DFT results

crystal & space group & system & functional & remark & defect formation enthalpy ΔHf [eV] \\
\hline
RbNaHgF6 & P312 & neutral F interstitial, 27-atom cell, from the pure elements & SevenNet-l3i5 (machine-learned potential) & - & 0.27 \\
NbRhCoGa & I-4m2 & neutral Nb on the Rh site, 32-atom cell, from the pure elements & MACE-MPA-0 (machine-learned potential) & - & 1.67 \\
ordered Ga3.5Al0.5N3P & P3m1 & neutral Al self-interstitial, 48-atom cell, from the pure elements & DFT (PBEsol) & - & 0.87 \\
Hf4ZrSSe9 & P3m1 & neutral Zr-on-Hf antisite (site 2 of 4), 45-atom cell, from the pure elements & PET-OMat-S+D3(BJ) (machine-learned potential) & - & -0.01 \\
ordered Ga0.25Al0.75P0.75As0.25 & Amm2 & neutral P on the Ga site, 32-atom cell, from the pure elements & PBEsol+D3(BJ) & doubtful: it includes the strain energy of another functional's geometry & 2.38 \\
Sr3YPd8 & Cm & neutral Pd vacancy (site 1 of 4), 36-atom cell, from the pure elements & PET-OMAD-S (machine-learned potential) & - & 1.84 \\
Pb2SSe & Cm & neutral H interstitial, 36-atom cell, from the pure elements & DFT (LDA) & doubtful: it includes the strain energy of another functional's geometry & 0.49 \\
ZrTi3Ge2 & I4mm & neutral N interstitial, 30-atom cell, from the pure elements & r2SCAN+SOC & doubtful: it includes the strain energy of another functional's geometry & -0.87 \\
ordered Sn0.25Ge0.75O2 & P2/m & neutral O vacancy (site 4 of 4), 48-atom cell, from the pure elements & r2SCAN+D3(BJ) & - & 5.28 \\
ScPt6Al & P4/mmm & neutral Pt-on-Al antisite, 32-atom cell, from the pure elements & MACE-MPA-0 (machine-learned potential) & - & 3.02 \\
In2Ga3Al2Sb7 & Imm2 & neutral Al on the Sb site (site 5 of 7), 28-atom cell, from the pure elements & DFT (PBEsol) & doubtful & 1.51 \\
Ga2SSe2 & I41md & neutral S vacancy, 30-atom cell, from the pure elements & DFT (r2SCAN) & - & 2.66 \\